First-principles data

crystal  space group  functional  energy relative to the zinc blende structure [meV/atom]
wurtzite GeSi  P6₃mc, hexagonal  rSCAN  14.32
BeTe  Fm-3m  RPA@r2SCAN  606.1
NaCl-type gallium antimonide  -  PET-OMat-S (machine-learned potential)  213.2
BP  R-3m  PBEsol  99.29